First-principles data

monoclinic ZrO2 [P21/c], F on O's site next to Mg on Zr's site; HSE06 hybrid DFT (remark: the host may rearrange around F_O–Mg_Zr(+1); the host may rearrange around Mg_Zr(+2)); association energy (Fermi level at the host's own trapped hole's level, positive means attraction): -0.08 eV
diamond (C), complex of tin at a substitutional site and a carbon interstitial; r2SCAN meta-GGA (remark: Sn_C–C_i(0) may not be converged); association energy (Sn_C^{0} + C_i^{0} → (Sn_C–C_i)^{0}, positive means attraction): 2.11 eV